DFT results

compound & symmetry & system & method & remark & result \\
\hline
La2AuZn4Al3 & P-4m2 & neutral La-on-Al antisite (4-fold site), 30-atom cell & r2SCAN+SOC & - & density of states within about 0.4 eV of the Fermi energy 0.401 states/eV per atom \\
tetragonal ordered BaMg0.5Zn1.5Ga2 & #115 & neutral Zn vacancy (5-fold site), 30-atom simulation cell & r²SCAN & - & density of states within about 0.4 eV of the Fermi energy 0.501 states/eV per atom \\
trigonal Ti3IrCo2 & #164 & Mn dopant on a Co site (site 2 of 3), 1/12 substitution & r²SCAN & - & density of states within about 0.4 eV of the Fermi energy 0.549 states/eV per atom; spin polarisation in the vicinity of the Fermi level 58.23 %; total magnetic moment per cell 14.21 Bohr magnetons; maximum local spin moment 1.582 Bohr magnetons \\
orthorhombic HfTa3Si2 & #42 & - & HSE12s & - & density of states within about 0.4 eV of the Fermi energy 0.452 states/eV per atom \\
tetragonal iron(II,III) oxide & #141 & Pb dopant on a Fe site (6-fold site), 1/12 substitution & DFT-LDA & doubtful: the cells may be in different spin or electronic states, so their differences needn't come from the stated change & density of states within about 0.4 eV of the Fermi energy 1.059 states/eV per atom; spin polarisation in the vicinity of the Fermi level -31.04 %; total magnetic moment per cell 42.83 Bohr magnetons; maximum local spin moment 3.603 Bohr magnetons \\
cubic manganese aluminum & #221 & Mg dopant on a Mn site, 1/16 substitution & r2SCAN+rVV10 & - & density of states within about 0.4 eV of the Fermi energy 0.490 states/eV per atom; spin polarisation in the vicinity of the Fermi level -39.14 %; maximum local spin moment 3.409 Bohr magnetons \\
Au13Cu3 & Amm2 & Hg substituting for Au (site 4 of 7), 1 in 26 & r2SCAN+SOC & - & density of states within about 0.4 eV of the Fermi energy 0.278 states/eV per atom \\
rutile iridium oxide & - & Pb dopant on an Ir site, 1/8 substitution & HSE & - & density of states within about 0.4 eV of the Fermi energy 0.356 states/eV per atom \\
PtNiCu2Al6 & Cm & Ir substituting for Pt, 1 in 4 & r2SCAN+rVV10 & - & density of states within about 0.4 eV of the Fermi energy 0.210 states/eV per atom \\
tetragonal Ca2AgZn3Sn4 & #115 & - & GGA-PBEsol & doubtful: it relaxed to a cell whose proportions differ from the given one's by over 8% & density of states within about 0.4 eV of the Fermi energy 0.245 states/eV per atom \\
tetragonal LaAgSb2 & #129 & neutral B interstitial, 32-atom simulation cell & r²SCAN & doubtful & density of states within about 0.4 eV of the Fermi energy 0.188 states/eV per atom \\
Hf5CN4 & I4/mmm & neutral Hf vacancy (next to 1 C and 5 N), 50-atom cell & GGA-PBEsol & - & density of states within about 0.4 eV of the Fermi energy 0.239 states/eV per atom \\
A15 trichromium silicide & - & - & HSE & - & density of states within about 0.4 eV of the Fermi energy 0.476 states/eV per atom \\
cubic TaMnCo2 & #225 & vanadium dopant on a Mn site, 1/8 substitution & r²SCAN & - & density of states within about 0.4 eV of the Fermi energy 0.450 states/eV per atom; spin polarisation in the vicinity of the Fermi level 74.68 %; total magnetic moment per cell 45.84 Bohr magnetons; maximum local spin moment 3.684 Bohr magnetons \\
Hf10VSnSb4 & C2 & P substituting for Sb, 1 in 8 & HSE & - & density of states within about 0.4 eV of the Fermi energy 0.571 states/eV per atom \\
NbMo2SSe5 & - & nanosheet & GGA-PBEsol & - & density of states within about 0.4 eV of the Fermi energy 0.407 states/eV per atom \\
tetragonal MgInAl & #107 & - & HISS & - & density of states within about 0.4 eV of the Fermi energy 0.382 states/eV per atom \\
trigonal V4In2CN & #164 & O dopant on a N site, 1/4 substitution & DFT-LDA & - & density of states within about 0.4 eV of the Fermi energy 0.821 states/eV per atom \\
Zr4VC2N3 & Imm2 & neutral C-on-N antisite (site 3 of 3), 30-atom cell & GGA-PBEsol & - & density of states within about 0.4 eV of the Fermi energy 0.382 states/eV per atom \\
tetragonal La4Al3FeC4N4 & #121 & - & HSE & - & density of states within about 0.4 eV of the Fermi energy 0.134 states/eV per atom; spin polarisation in the vicinity of the Fermi level -51.25 %; maximum local spin moment 2.582 Bohr magnetons \\
rhombohedral Mg2NiCu3 & #166 & - & r²SCAN & - & density of states within about 0.4 eV of the Fermi energy 0.387 states/eV per atom \\
orthorhombic LaScNi10 & #47 & neutral Ni vacancy (site 5 of 5), 24-atom simulation cell & WC & - & density of states within about 0.4 eV of the Fermi energy 1.272 states/eV per atom; spin polarisation in the vicinity of the Fermi level -26.76 %; total magnetic moment per cell 4.806 Bohr magnetons; maximum local spin moment 0.370 Bohr magnetons \\
tetragonal MnFe2Ge & #139 & - & GGA-PBEsol & - & density of states within about 0.4 eV of the Fermi energy 0.852 states/eV per atom; spin polarisation in the vicinity of the Fermi level 79.04 %; shear modulus (VRH average) 62.95 GPa; E_VRH 173.9 GPa; maximum local spin moment 2.521 Bohr magnetons; ν_H 0.381 \\
trigonal In3PSb2 & #164 & Ge dopant on a P site, 1/4 substitution & WC & - & density of states within about 0.4 eV of the Fermi energy 0.526 states/eV per atom \\
cubic Co2FeAl & #225 & Ti dopant on an Al site, 1/8 substitution & r2SCAN+rVV10 & doubtful & density of states within about 0.4 eV of the Fermi energy 0.278 states/eV per atom; spin polarisation in the vicinity of the Fermi level 32.16 %; total magnetic moment per cell 41 Bohr magnetons; maximum local spin moment 3.010 Bohr magnetons \\
rhombohedral CoCuAl3 & #160 & - & GGA-PBEsol & - & density of states within about 0.4 eV of the Fermi energy 0.716 states/eV per atom; spin polarisation in the vicinity of the Fermi level -28.81 %; maximum local spin moment 0.887 Bohr magnetons \\
monoclinic V10Mn & #12 & - & GGA-PBEsol & - & density of states within about 0.4 eV of the Fermi energy 1.391 states/eV per atom; shear modulus (VRH average) 39.87 GPa; E_VRH 112.4 GPa; ν_H 0.409; longitudinal sound velocity v_l (polycrystalline) 6.211 km/s; isotropic aggregate V_S 2.431 km/s \\
BaLaPd2Sb2 & P-3m1 & Bi substituting for Sb, 1 in 8 & HSE & doubtful & density of states within about 0.4 eV of the Fermi energy 0.297 states/eV per atom \\
tetragonal ZrCuGe2 & #129 & As dopant on a Ge site (4-fold site), 1/16 substitution & HSE & - & density of states within about 0.4 eV of the Fermi energy 0.268 states/eV per atom \\
cubic Cr23C6 & #225 & Mn dopant on a Cr site (3-fold site), 1/23 substitution & MS-B86bl & doubtful: the cell isn't fully relaxed & density of states within about 0.4 eV of the Fermi energy 0.811 states/eV per atom \\
anti-NiAs-type niobium nitride & - & Se dopant on a N site, 1/18 substitution & vdW-DF3-opt1 & - & density of states within about 0.4 eV of the Fermi energy 0.239 states/eV per atom \\
Y2SiSe & P4/mmm & neutral Y vacancy (next to 4 Se and 2 Si), 32-atom cell & GGA-PBEsol & - & density of states within about 0.4 eV of the Fermi energy 0.373 states/eV per atom \\